Relaxed structures from a DFT study of these cases:
- Ge on Ga's site with added H near the interface of SiO2 on the polar faces of GaN
- Ge on Ga's site near the interface of SiO2 on the polar faces of GaN

They can include metastable forms and reference structures, such as a clean host or a free molecule. Learned potentials proposed many of the starting structures, and made any amorphous part.

A periodic cell (Ga78GeH7N75O73Si33), relaxed in r2SCAN:
267
Lattice="11.4786 0 0 -0.4415 11.4701 0 0.483 -0.349 25.1699" pbc="T T T"
N 2.286 8.856 0.404
N 8.453 7.203 0.488
N 4.588 11.121 0.576
N 9.376 4.178 0.675
N 6.24 4.882 0.74
N 3.211 5.737 0.707
N 0.097 6.481 0.684
N 5.401 8.007 0.678
N 1.877 0.464 0.825
N 0.99 3.465 0.814
N 10.697 9.564 0.809
N 7.714 10.361 0.821
N 10.304 1.188 0.883
N 7.195 1.919 0.869
N 4.099 2.716 0.927
Ga 8.017 5.433 1.23
Ga 1.853 7.074 1.22
Ga 10.243 7.737 1.237
Ga 4.053 9.359 1.171
Ga 3.706 0.88 1.328
Ga 11.113 4.74 1.34
Ga 7.202 8.554 1.286
Ga 1.014 10.095 1.3
Ga 6.749 0.111 1.369
Ga 8.97 2.43 1.42
Ga 2.744 3.979 1.385
Ga 4.986 6.2 1.357
Ga 0.551 1.702 1.481
Ga 5.869 3.167 1.48
Ga 9.445 10.892 1.478
N 8.075 5.496 3.221
N 1.86 7.064 3.202
N 10.235 7.778 3.227
N 7.199 8.542 3.239
N 4.064 9.336 3.172
N 6.742 0.113 3.329
N 3.666 0.89 3.31
N 2.743 3.948 3.318
N 11.141 4.723 3.3
N 4.969 6.251 3.348
N 1.009 10.071 3.261
N 0.569 1.672 3.4
N 8.942 2.437 3.373
N 5.856 3.163 3.395
N 9.41 10.846 3.4
Ga 3.118 5.748 3.837
Ga 5.415 8.117 3.812
Ga 6.361 4.94 3.885
Ga 0.093 6.525 3.894
Ga 8.499 7.261 3.924
Ga 2.333 8.821 3.912
Ga 10.733 9.541 3.938
Ga 4.53 11.087 3.949
Ga 1.9 0.376 3.955
Ga 10.279 1.167 4.018
Ga 7.186 1.888 4.001
Ga 4.071 2.672 3.984
Ga 0.981 3.462 3.985
Ga 9.378 4.233 3.956
Ga 7.634 10.319 3.961
N 3.151 5.738 5.807
N 5.424 8.077 5.814
N 1.889 0.376 5.903
N 7.163 1.916 5.935
N 4.073 2.69 5.934
N 0.988 3.455 5.915
N 9.36 4.243 5.906
N 6.317 4.976 5.867
Ga 4.942 6.258 5.902
N 0.113 6.52 5.864
N 8.489 7.27 5.893
N 2.353 8.82 5.875
N 10.744 9.549 5.888
N 7.628 10.312 5.916
N 4.538 11.075 5.912
N 10.277 1.158 5.959
Ga 8.933 2.445 6.543
Ga 11.142 4.727 6.535
Ga 1.885 7.045 6.506
Ga 10.262 7.79 6.542
Ga 9.414 10.813 6.547
Ga 6.748 0.124 6.571
Ga 3.643 0.882 6.562
Ga 0.588 1.661 6.57
Ga 5.844 3.205 6.567
Ga 2.739 3.97 6.557
Ga 8.052 5.506 6.602
Ga 7.179 8.541 6.557
Ga 4.105 9.301 6.568
Ga 1.013 10.076 6.58
H 5.258 6.347 7.821
N 1.941 7.037 8.423
N 6.766 0.132 8.51
N 3.65 0.881 8.499
N 0.61 1.66 8.518
N 8.922 2.449 8.464
N 5.842 3.246 8.509
N 2.732 4.005 8.492
N 11.145 4.711 8.472
N 10.247 7.794 8.49
N 7.141 8.537 8.546
N 4.187 9.256 8.548
N 1.04 10.073 8.54
N 9.443 10.795 8.489
N 8.022 5.5 8.563
N 5.032 6.329 8.812
Ga 10.272 1.165 9.03
Ga 0.158 6.521 9.016
Ga 7.165 1.937 9.149
Ga 4.053 2.706 9.093
Ga 9.384 4.209 9.148
Ga 1.912 0.38 9.247
Ga 0.975 3.446 9.204
Ga 3.157 5.753 9.231
Ga 8.515 7.267 9.238
Ga 2.354 8.784 9.22
Ga 10.767 9.536 9.231
Ga 7.684 10.363 9.178
Ga 4.552 11.118 9.193
Ge 5.475 8.114 9.35
Ga 6.326 4.924 9.373
N 10.235 1.178 10.901
N 0.232 6.511 10.875
N 3.988 2.754 10.97
N 7.141 1.963 11.083
N 9.363 4.207 11.081
N 3.229 5.755 11.131
N 2.393 8.791 11.104
N 7.746 10.367 11.106
N 4.551 11.15 11.1
N 0.904 3.421 11.215
N 8.525 7.264 11.199
N 5.517 8.052 11.198
N 1.926 0.395 11.283
N 6.229 4.933 11.333
N 10.796 9.487 11.254
Ga 11.117 4.841 11.623
Ga 6.774 0.149 11.688
Ga 3.763 1.009 11.734
Ga 0.438 1.555 11.729
Ga 8.928 2.409 11.687
Ga 10.371 7.599 11.692
Ga 9.543 10.901 11.7
Ga 5.723 3.09 11.782
Ga 2.721 3.987 11.824
Ga 8.037 5.447 11.82
Ga 1.911 7.035 11.81
Ga 7.279 8.631 11.898
Ga 1.136 10.005 11.931
Ga 4.913 6.291 11.988
Ga 4.111 9.38 12.108
O 10.649 6.04 13.077
O 10.969 0.341 13.2
O 4.899 2.065 13.236
H 2.708 3.929 13.347
H 1.68 6.893 13.312
O 6.769 -0.017 13.456
O 8.998 2.048 13.461
O 8.206 5.312 13.604
O 7.449 9.004 13.672
O 1.393 9.757 13.709
O 4.798 6.409 13.81
Si 9.849 0.954 14.282
Si 9.631 5.595 14.279
Si 7.102 10.419 14.402
Si 4.983 2.436 14.837
O 8.532 11.154 14.807
O 6.081 3.651 14.902
O 10.163 4.28 15.024
O 3.117 8.082 15.02
Si 2.365 9.514 14.962
O 3.499 10.688 15.025
Si 3.931 6.698 15.149
O 2.84 5.489 15.344
O 9.638 6.86 15.293
O 3.532 2.918 15.359
O 10.615 1.697 15.497
O 1.005 3.514 15.715
O 6.094 10.255 15.676
O 5.452 1.211 15.769
Si 10.919 3.219 15.972
Si 2.518 4.029 15.952
Si 4.738 11.092 15.987
O 7.394 5.848 16.061
Si 6.801 4.32 16.192
O 1.507 9.616 16.325
Si 8.534 6.963 16.458
O 4.809 6.788 16.556
O 7.928 3.299 16.732
O 8.175 8.534 16.682
O 10.47 9.914 16.882
O 5.649 4.447 17.334
O 10.377 3.355 17.513
O 2.657 4.112 17.54
Si 0.468 9.628 17.521
Si 8.994 9.674 17.51
O 4.285 10.81 17.516
O 8.059 10.981 17.718
Si 5.287 5.943 17.873
O 9.138 6.49 17.886
Si 8.843 3.211 18.076
O 0.498 8.197 18.312
O 0.885 10.822 18.558
O 6.617 6.444 18.707
O 8.596 1.831 18.864
Si 2.759 4.886 18.931
O 4.081 5.831 18.941
Si 4.881 -0.147 19.037
Si 7.998 0.341 19.032
O 9.361 9.217 19.033
O 8.376 4.377 19.113
Si 8.15 5.984 19.072
O 6.409 0.341 19.212
O 1.468 5.829 19.189
O 3.961 1.174 19.272
Si 0.991 7.323 19.584
O 2.89 3.685 19.989
O 4.029 10.074 20.018
Si 1.181 -0.114 20.083
O 2.266 8.074 20.236
O 1.627 1.428 20.306
Si 3.109 2.12 20.287
Si 9.426 10.12 20.383
O 8.139 11.091 20.375
O 8.606 6.636 20.472
O 10.686 11.121 20.525
O 11.245 7.142 20.656
Si 2.868 9.402 20.935
O 1.683 10.494 21.072
Si 9.784 7.377 21.296
O 9.491 8.959 21.495
O 3.96 2.199 21.661
O 5.359 0.035 22.304
O 3.244 8.948 22.464
Si 4.832 1.466 22.781
O 9.681 6.753 22.822
O 5.729 8.952 23.403
O 4.912 4.456 23.5
O 11.061 4.565 23.508
O 1.115 7.638 23.478
O 6.044 2.226 23.563
O 9.762 2.211 23.594
O 8.359 4.408 23.621
O 2.318 5.036 23.554
O 6.974 6.551 23.637
O 1.114 1.194 23.711
O 7.79 -0.252 23.775
O 4.276 6.899 23.781
O 8.308 8.627 23.82
Si 2.269 8.705 23.752
O 9.915 10.639 23.807
Ga 5.602 10.697 23.75
O 3.696 1.006 23.921
Ga 6.599 3.994 23.942
Ga 0.742 5.891 23.888
Si 8.53 7.043 23.919
O 1.601 10.193 23.859
Si 9.788 3.751 24.019
Ga 10.85 0.884 24.075
Si 3.77 5.376 24.073
Si 5.734 7.546 24.068
Si 2.299 0.271 24.232
Si 8.444 10.165 24.219
H 7.659 1.528 25.012
H 1.467 3.056 24.961
H 11.125 9.337 24.962
H 4.666 2.381 25.082

A periodic cell (Ga78GeH7N75O73Si33, charge +1, net moment 1 μB), relaxed in r2SCAN:
267
Lattice="11.4786 0 0 -0.4415 11.4701 0 0.483 -0.349 25.1699" pbc="T T T"
N 2.302 8.856 0.424
N 8.459 7.203 0.507
N 4.594 11.119 0.588
N 9.384 4.186 0.703
N 6.249 4.888 0.748
N 3.218 5.741 0.699
N 0.124 6.489 0.688
N 5.407 8.02 0.663
N 1.891 0.47 0.835
N 1.019 3.469 0.827
N 10.712 9.573 0.805
N 7.723 10.369 0.832
N 10.323 1.185 0.885
N 7.193 1.925 0.871
N 4.105 2.727 0.95
Ga 8.015 5.435 1.245
Ga 1.881 7.073 1.243
Ga 10.266 7.745 1.211
Ga 4.069 9.357 1.195
Ga 3.718 0.886 1.332
Ga 11.142 4.746 1.318
Ga 4.989 6.216 1.338
Ga 7.191 8.566 1.282
Ga 1.031 10.099 1.298
Ga 6.754 0.116 1.367
Ga 8.976 2.415 1.393
Ga 2.766 4.004 1.422
Ga 0.567 1.708 1.483
Ga 5.875 3.178 1.492
Ga 9.458 10.892 1.478
N 1.898 7.051 3.238
N 10.273 7.787 3.209
N 7.177 8.556 3.245
N 4.089 9.322 3.206
N 6.748 0.126 3.335
N 3.678 0.892 3.321
N 11.177 4.727 3.283
N 8.065 5.497 3.297
N 4.97 6.269 3.288
N 1.025 10.076 3.267
N 0.583 1.681 3.409
N 8.949 2.411 3.354
N 5.862 3.178 3.413
N 2.774 3.981 3.361
N 9.419 10.841 3.407
Ga 8.524 7.327 3.839
Ga 9.432 4.189 3.86
Ga 6.259 4.983 3.898
Ga 3.205 5.776 3.939
Ga 0.125 6.527 3.884
Ga 5.408 8.058 3.893
Ga 2.348 8.821 3.918
Ga 10.754 9.549 3.935
Ga 4.54 11.082 3.948
Ga 1.913 0.379 3.956
Ga 10.295 1.16 4.012
Ga 7.188 1.899 3.996
Ga 4.079 2.673 3.995
Ga 1.013 3.47 3.986
Ga 7.633 10.329 3.957
N 9.423 4.198 5.846
N 8.52 7.324 5.845
N 1.896 0.38 5.912
N 7.17 1.919 5.939
N 1.005 3.459 5.921
N 6.294 5.001 5.898
N 3.237 5.761 5.897
N 0.124 6.52 5.865
N 5.429 8.043 5.876
N 2.354 8.825 5.887
N 10.753 9.554 5.893
N 7.633 10.319 5.923
N 4.545 11.083 5.918
N 10.286 1.158 5.962
N 4.086 2.692 5.951
Ga 8.107 5.503 5.982
Ga 8.935 2.43 6.536
Ga 11.172 4.732 6.532
Ga 1.906 7.04 6.506
Ga 10.288 7.797 6.54
Ga 9.418 10.813 6.544
Ga 6.747 0.128 6.572
Ga 3.651 0.885 6.561
Ga 0.597 1.667 6.567
Ga 5.858 3.209 6.571
Ga 2.755 3.987 6.56
Ga 4.982 6.284 6.563
Ga 7.172 8.553 6.552
Ga 4.114 9.305 6.553
Ga 1.022 10.081 6.579
H 7.635 5.577 7.863
N 1.913 7.045 8.43
N 6.751 0.139 8.522
N 3.642 0.872 8.507
N 0.599 1.662 8.521
N 8.906 2.453 8.459
N 5.826 3.25 8.519
N 2.715 4.005 8.501
N 11.121 4.713 8.47
N 10.229 7.795 8.492
N 7.135 8.535 8.547
N 4.172 9.258 8.542
N 1.025 10.078 8.55
N 9.426 10.795 8.493
N 4.998 6.316 8.562
N 7.968 5.511 8.82
Ga 10.262 1.164 9.025
Ga 0.141 6.521 9.019
Ga 4.031 2.7 9.085
Ga 1.9 0.385 9.246
Ga 7.147 1.95 9.155
Ga 0.965 3.451 9.204
Ga 9.384 4.184 9.166
Ga 3.171 5.771 9.196
Ge 5.438 8.034 9.247
Ga 2.34 8.786 9.196
Ga 10.754 9.541 9.229
Ga 7.663 10.367 9.181
Ga 4.541 11.108 9.184
Ga 8.515 7.332 9.289
Ga 6.156 4.945 9.408
N 10.216 1.182 10.897
N 0.209 6.517 10.877
N 3.975 2.75 10.964
N 7.116 1.965 11.091
N 9.346 4.206 11.092
N 3.213 5.76 11.106
N 5.487 8.029 11.129
N 2.377 8.796 11.095
N 7.727 10.368 11.113
N 4.528 11.138 11.111
N 0.886 3.425 11.219
N 8.509 7.278 11.229
N 1.913 0.401 11.285
N 10.78 9.485 11.257
N 6.18 4.939 11.355
Ga 11.1 4.844 11.634
Ga 6.768 0.156 11.704
Ga 3.743 1.021 11.742
Ga 0.419 1.559 11.73
Ga 8.909 2.409 11.694
Ga 10.357 7.596 11.723
Ga 9.528 10.906 11.698
Ga 5.697 3.088 11.8
Ga 2.707 3.991 11.809
Ga 8.005 5.447 11.816
Ga 1.89 7.022 11.796
Ga 7.248 8.629 11.891
Ga 4.104 9.347 11.893
Ga 1.108 10.018 11.927
Ga 4.877 6.282 11.995
O 10.625 6.053 13.077
O 10.962 0.345 13.189
O 4.868 2.046 13.233
H 2.727 3.953 13.332
H 1.681 6.909 13.303
O 6.699 -0.069 13.46
O 8.952 2.011 13.455
O 8.183 5.304 13.595
O 7.366 8.967 13.671
O 1.424 9.77 13.685
O 4.779 6.451 13.802
Si 9.829 0.936 14.276
Si 9.605 5.588 14.278
Si 7.067 10.391 14.408
Si 4.955 2.433 14.84
O 8.517 11.114 14.756
O 6.049 3.652 14.883
O 10.146 4.257 14.983
O 3.096 8.086 14.996
Si 2.359 9.524 14.966
O 3.523 10.671 14.978
Si 3.909 6.703 15.152
O 3.501 2.913 15.349
O 2.827 5.483 15.325
O 9.619 6.846 15.293
O 10.588 1.685 15.488
O 0.981 3.511 15.699
O 6.088 10.255 15.702
O 5.435 1.211 15.766
Si 2.493 4.029 15.949
Si 10.896 3.211 15.959
O 7.369 5.851 16.046
Si 4.725 11.091 15.989
Si 6.773 4.325 16.179
O 1.504 9.65 16.319
Si 8.512 6.96 16.458
O 4.784 6.796 16.553
O 7.901 3.303 16.712
O 8.17 8.535 16.671
O 10.469 9.906 16.87
O 5.618 4.451 17.314
O 10.347 3.36 17.491
O 2.629 4.119 17.533
Si 0.464 9.633 17.523
Si 8.994 9.669 17.505
O 4.234 10.813 17.502
O 8.066 10.981 17.698
Si 5.263 5.944 17.871
O 9.114 6.485 17.883
Si 8.814 3.211 18.06
O 0.509 8.196 18.297
O 0.871 10.824 18.565
O 6.596 6.441 18.699
O 8.571 1.829 18.841
Si 2.736 4.883 18.933
O 4.058 5.829 18.936
Si 4.859 -0.151 19.028
Si 7.985 0.335 19.01
O 9.361 9.217 19.027
O 8.348 4.372 19.102
Si 8.129 5.98 19.072
O 6.395 0.32 19.173
O 1.447 5.825 19.194
O 3.952 1.175 19.276
Si 0.981 7.325 19.582
O 2.875 3.678 19.983
O 4.015 10.072 20.01
Si 1.17 -0.119 20.096
O 2.258 8.066 20.239
O 1.622 1.42 20.324
Si 3.103 2.117 20.296
Si 9.41 10.12 20.38
O 8.124 11.093 20.356
O 8.59 6.628 20.471
O 10.674 11.116 20.535
O 11.226 7.161 20.646
Si 2.861 9.395 20.935
O 1.67 10.481 21.078
Si 9.766 7.379 21.292
O 9.453 8.959 21.493
O 3.961 2.205 21.666
O 5.36 0.045 22.308
O 3.252 8.947 22.461
Si 4.84 1.479 22.786
O 9.679 6.755 22.821
O 5.742 8.955 23.379
O 4.927 4.465 23.503
O 11.074 4.574 23.541
O 2.33 5.035 23.538
O 1.125 7.649 23.49
O 6.058 2.235 23.566
O 9.769 2.219 23.63
O 8.374 4.426 23.642
O 6.975 6.551 23.64
O 1.129 1.196 23.716
Ga 5.606 10.695 23.745
O 7.793 -0.252 23.787
O 4.276 6.908 23.78
O 8.316 8.622 23.848
Si 2.29 8.705 23.758
O 9.919 10.64 23.809
O 3.712 1.022 23.937
Ga 6.611 4 23.944
Ga 0.767 5.9 23.886
Si 8.533 7.034 23.925
O 1.629 10.197 23.873
Si 9.798 3.762 24.038
Ga 10.866 0.882 24.071
Si 3.777 5.38 24.067
Si 5.737 7.556 24.056
Si 2.318 0.278 24.239
Si 8.451 10.165 24.225
H 7.64 1.536 25.014
H 1.521 3.058 24.973
H 11.141 9.356 24.959
H 4.659 2.4 25.103

A periodic cell (Ga78GeH7N75O73Si33, charge +2), relaxed in r2SCAN:
267
Lattice="11.4786 0 0 -0.4415 11.4701 0 0.483 -0.349 25.1699" pbc="T T T"
N 2.297 8.853 0.427
N 8.458 7.202 0.519
N 4.582 11.125 0.584
N 9.386 4.182 0.69
N 6.244 4.88 0.73
N 3.216 5.735 0.703
N 0.123 6.48 0.697
N 5.41 8.018 0.694
N 1.883 0.468 0.843
N 1.01 3.475 0.843
N 10.715 9.566 0.806
N 10.317 1.203 0.891
N 7.196 1.944 0.887
N 7.72 10.359 0.868
N 4.106 2.73 0.963
Ga 8.011 5.417 1.228
Ga 1.88 7.066 1.242
Ga 10.269 7.739 1.21
Ga 4.057 9.364 1.174
Ga 6.742 0.134 1.335
Ga 3.71 0.892 1.329
Ga 11.123 4.745 1.343
Ga 4.989 6.192 1.335
Ga 7.199 8.552 1.306
Ga 1.03 10.097 1.301
Ga 8.978 2.435 1.422
Ga 2.759 4.003 1.425
Ga 0.564 1.712 1.487
Ga 5.873 3.193 1.514
Ga 9.476 10.903 1.454
N 8.053 5.468 3.232
N 1.902 7.051 3.247
N 10.278 7.783 3.214
N 4.064 9.341 3.193
N 6.728 0.153 3.315
N 3.671 0.898 3.328
N 11.143 4.728 3.316
N 4.973 6.239 3.289
N 7.188 8.543 3.348
N 1.016 10.078 3.277
N 0.584 1.686 3.417
N 8.949 2.434 3.387
N 5.859 3.201 3.438
N 2.761 3.981 3.369
N 9.444 10.862 3.39
Ga 8.569 7.202 3.831
Ga 5.331 8.038 3.806
Ga 3.204 5.766 3.94
Ga 0.13 6.52 3.891
Ga 2.331 8.823 3.92
Ga 10.745 9.546 3.932
Ga 7.654 10.412 3.858
Ga 4.533 11.092 3.941
Ga 1.908 0.384 3.957
Ga 10.297 1.183 4.017
Ga 7.183 1.919 4.001
Ga 4.075 2.683 3.994
Ga 0.996 3.479 3.99
Ga 9.379 4.229 3.954
Ga 6.31 4.999 3.967
N 8.537 7.241 5.841
N 5.384 8.041 5.836
Ga 7.195 8.546 5.834
N 1.892 0.379 5.922
N 7.168 1.915 5.949
N 0.994 3.464 5.93
N 9.365 4.244 5.916
N 6.299 5.012 5.934
N 3.231 5.766 5.906
N 0.123 6.524 5.879
N 2.351 8.829 5.903
N 10.743 9.556 5.9
N 7.641 10.363 5.872
N 4.546 11.083 5.928
N 10.283 1.159 5.974
N 4.074 2.69 5.956
Ga 8.937 2.449 6.539
Ga 11.145 4.73 6.53
Ga 1.899 7.037 6.506
Ga 10.277 7.795 6.536
Ga 9.421 10.818 6.547
Ga 6.745 0.134 6.57
Ga 3.645 0.892 6.558
Ga 0.594 1.673 6.566
Ga 5.85 3.215 6.554
Ga 2.746 3.989 6.555
Ga 8.05 5.498 6.592
Ga 4.982 6.273 6.553
Ga 4.109 9.315 6.551
Ga 1.012 10.084 6.578
H 7.094 8.546 7.825
N 1.921 7.043 8.441
N 6.763 0.133 8.536
N 3.649 0.878 8.517
N 0.61 1.662 8.528
N 8.915 2.446 8.471
N 5.836 3.244 8.509
N 2.723 4.008 8.501
N 11.137 4.712 8.479
N 10.235 7.798 8.498
N 9.418 10.795 8.505
N 8.027 5.513 8.564
N 5.002 6.336 8.574
N 4.169 9.266 8.58
N 1.015 10.084 8.566
N 7.129 8.545 8.837
Ga 10.273 1.174 9.028
Ga 0.147 6.514 9.014
Ga 7.159 1.96 9.147
Ga 4.046 2.718 9.079
Ga 9.375 4.206 9.142
Ga 0.971 3.454 9.199
Ga 3.177 5.759 9.199
Ga 2.306 8.781 9.175
Ga 10.74 9.537 9.238
Ga 4.553 11.141 9.17
Ga 1.905 0.395 9.253
Ga 6.276 4.973 9.273
Ga 8.56 7.223 9.288
Ge 5.377 8.011 9.308
Ga 7.687 10.428 9.265
N 10.231 1.179 10.903
N 0.214 6.523 10.877
N 3.982 2.758 10.959
N 7.117 1.959 11.093
N 9.348 4.204 11.078
N 3.214 5.764 11.111
N 2.364 8.797 11.116
N 4.533 11.155 11.142
N 0.892 3.429 11.221
N 8.508 7.261 11.231
N 5.446 8.056 11.209
N 7.741 10.385 11.184
N 1.926 0.408 11.303
N 6.209 4.958 11.27
N 10.78 9.481 11.275
Ga 11.098 4.841 11.625
Ga 4.084 9.376 11.569
Ga 0.427 1.574 11.735
Ga 8.921 2.412 11.684
Ga 10.358 7.585 11.739
Ga 9.548 10.918 11.734
Ga 6.795 0.184 11.769
Ga 3.739 1.06 11.787
Ga 5.709 3.114 11.757
Ga 2.706 3.988 11.811
Ga 8.013 5.432 11.815
Ga 1.879 6.992 11.814
Ga 7.289 8.623 11.929
Ga 1.079 10.043 11.949
Ga 4.886 6.226 11.999
O 10.617 6.049 13.068
O 10.973 0.345 13.204
O 4.883 2.038 13.218
H 2.749 3.944 13.332
H 1.666 6.922 13.319
O 8.909 1.954 13.435
O 6.161 11.268 13.483
O 8.181 5.283 13.591
O 7.343 8.9 13.715
O 1.482 9.774 13.675
O 4.808 6.404 13.795
Si 9.814 0.919 14.278
Si 9.604 5.57 14.275
Si 7.054 10.333 14.445
O 8.502 11.082 14.718
Si 4.963 2.428 14.835
O 6.058 3.645 14.87
O 10.159 4.229 14.946
O 3.157 8.079 14.903
Si 2.392 9.504 14.97
O 3.562 10.643 14.96
Si 3.928 6.676 15.14
O 3.507 2.908 15.335
O 2.825 5.476 15.304
O 9.629 6.823 15.292
O 10.562 1.672 15.488
O 0.986 3.484 15.682
O 5.446 1.201 15.751
O 6.102 10.236 15.758
Si 2.492 4.02 15.941
Si 10.897 3.198 15.951
O 7.372 5.85 16.035
Si 4.734 11.085 16.004
Si 6.778 4.322 16.17
O 1.541 9.584 16.321
O 4.783 6.79 16.543
Si 8.52 6.951 16.457
O 7.907 3.302 16.7
O 8.194 8.532 16.655
O 10.503 9.88 16.857
O 5.616 4.447 17.298
O 10.35 3.364 17.478
O 2.621 4.126 17.521
Si 0.491 9.601 17.525
Si 9.027 9.657 17.499
O 4.202 10.818 17.5
O 8.115 10.98 17.679
Si 5.267 5.937 17.866
O 9.117 6.479 17.882
Si 8.817 3.209 18.054
O 0.521 8.169 18.301
O 0.9 10.799 18.554
O 6.6 6.434 18.689
O 8.573 1.823 18.826
Si 2.741 4.875 18.931
O 4.058 5.828 18.924
Si 4.87 -0.169 19.033
Si 8.007 0.322 18.991
O 9.383 9.202 19.02
O 6.416 0.28 19.132
O 8.348 4.366 19.095
Si 8.131 5.975 19.073
O 1.45 5.808 19.211
O 3.984 1.165 19.301
Si 0.986 7.308 19.597
O 2.898 3.666 19.968
O 4.031 10.049 20.01
Si 1.187 -0.131 20.083
O 1.63 1.412 20.299
Si 3.11 2.108 20.299
O 2.261 8.056 20.25
O 8.141 11.085 20.34
Si 9.424 10.109 20.372
O 8.592 6.621 20.472
O 10.693 11.098 20.52
O 11.227 7.153 20.656
Si 2.871 9.386 20.938
O 1.691 10.483 21.075
Si 9.765 7.374 21.297
O 9.451 8.954 21.493
O 3.938 2.205 21.687
O 5.362 0.051 22.3
O 3.254 8.943 22.47
Si 4.83 1.478 22.793
O 9.675 6.757 22.828
O 5.74 8.958 23.407
O 4.928 4.472 23.489
O 11.072 4.572 23.529
O 2.33 5.035 23.541
O 1.119 7.643 23.499
O 6.045 2.231 23.579
O 9.76 2.217 23.608
O 8.372 4.427 23.64
O 1.125 1.195 23.724
O 6.975 6.553 23.655
Ga 5.596 10.702 23.74
O 7.783 -0.249 23.835
O 4.279 6.91 23.804
Si 2.283 8.701 23.758
O 9.912 10.644 23.844
O 3.713 1.005 23.95
Ga 6.608 3.996 23.937
Ga 0.765 5.89 23.889
Si 8.532 7.035 23.933
O 8.312 8.624 23.864
O 1.62 10.192 23.879
Si 9.797 3.758 24.027
Ga 10.858 0.894 24.073
Si 3.778 5.377 24.066
Si 5.74 7.555 24.075
Si 2.311 0.273 24.243
Si 8.444 10.162 24.248
H 7.651 1.577 25.029
H 1.503 3.072 24.988
H 11.152 9.342 24.958
H 4.675 2.407 25.117
